Calculated properties

r2SCAN predicts that Gd₂CN₃I (Cmmm) has a bulk-to-shear modulus ratio of 2.06, a longitudinal acoustic velocity of 4.58 km s⁻¹, a transverse speed of sound of 2.49 km s⁻¹, an average sound velocity of 2.78 km s⁻¹, a Debye temperature θ_D of 318 K and a minimal lattice thermal conductivity (k_min) of 0.79 W m⁻¹ K⁻¹.
r2SCAN predicts that Zn₂Rh₃Mg (P4/mmm) (remark: metallic, and in good metals electrons carry most of the heat) has a bulk-to-shear modulus ratio of 2.14, a longitudinal acoustic velocity of 5.37 km s⁻¹, a transverse speed of sound of 2.88 km s⁻¹, an average sound velocity of 3.21 km s⁻¹, a Debye temperature θ_D of 399 K and a minimal lattice thermal conductivity (k_min) of 1.1 W m⁻¹ K⁻¹.
r2SCAN gives ordered Zr₀.₇₅Ti₀.₂₅As (P3m1) (remark: metallic, and in good metals electrons carry most of the heat) a bulk-to-shear modulus ratio of 1.74, a longitudinal acoustic velocity of 5.82 km s⁻¹, a transverse speed of sound of 3.32 km s⁻¹, an average sound velocity of 3.69 km s⁻¹, a Debye temperature θ_D of 407 K and a minimal lattice thermal conductivity (k_min) of 0.95 W m⁻¹ K⁻¹.
r2SCAN predicts that Mn3FeS6 (R-3) (remark: metallic, and in good metals electrons carry most of the heat) has a bulk-to-shear modulus ratio of 1.51, a longitudinal acoustic velocity of 5.18 km s⁻¹, a transverse speed of sound of 3.07 km s⁻¹, an average sound velocity of 3.40 km s⁻¹, a Debye temperature θ_D of 389 K and a minimal lattice thermal conductivity (k_min) of 0.93 W m⁻¹ K⁻¹.
r2SCAN+U predicts that W₃O₇F (Cmmm) (remark: metallic, and in good metals electrons carry most of the heat) has a bulk-to-shear modulus ratio of 2.03, a longitudinal acoustic velocity of 7.07 km s⁻¹, a transverse speed of sound of 3.86 km s⁻¹, an average sound velocity of 4.30 km s⁻¹, a Debye temperature θ_D of 564 K and a minimal lattice thermal conductivity (k_min) of 1.6 W m⁻¹ K⁻¹.
r2SCAN+rVV10 predicts that Sn₄Bi₂Se₇ (C2/m) (remark: metallic, and in good metals electrons carry most of the heat) has a bulk-to-shear modulus ratio of 1.89, a longitudinal acoustic velocity of 3.14 km s⁻¹, a transverse speed of sound of 1.75 km s⁻¹, an average sound velocity of 1.95 km s⁻¹, a Debye temperature θ_D of 190 K and a minimal lattice thermal conductivity (k_min) of 0.40 W m⁻¹ K⁻¹.
r2SCAN gives Al₂AuPtCa (P4/nmm) (remark: metallic, and in good metals electrons carry most of the heat) a bulk-to-shear modulus ratio of 4.69, a longitudinal acoustic velocity of 3.96 km s⁻¹, a transverse speed of sound of 1.62 km s⁻¹, an average sound velocity of 1.83 km s⁻¹, a Debye temperature θ_D of 202 K and a minimal lattice thermal conductivity (k_min) of 0.55 W m⁻¹ K⁻¹.
r2SCAN+rVV10 predicts that BPS₄ (P222) has a bulk-to-shear modulus ratio of 2.08, a longitudinal acoustic velocity of 3.97 km s⁻¹, a transverse speed of sound of 2.15 km s⁻¹, an average sound velocity of 2.40 km s⁻¹, a Debye temperature θ_D of 258 K and a minimal lattice thermal conductivity (k_min) of 0.60 W m⁻¹ K⁻¹.